First-principles data

| compound | symmetry | theory | result |
|---|---|---|---|
| ZrTaNb3 | Cmcm | r²SCAN | density of states at the Fermi energy including spin-orbit interaction 1.55 per eV per atom; atomization energy per atom with SOC 6.36 eV per atom |
| Hf2MnZn | P4/mmm | r²SCAN | density of states at the Fermi energy including spin-orbit interaction 0.74 per eV per atom; atomization energy per atom with SOC 4.30 eV per atom |
| Y4GaTe3 | P2/c | r2SCAN+rVV10 | density of states at the Fermi energy including spin-orbit interaction 0.30 per eV per atom |
| Tl3BiPu3Se8 | R-3m | r2SCAN+rVV10 | density of states at the Fermi energy including spin-orbit interaction 0.70 per eV per atom |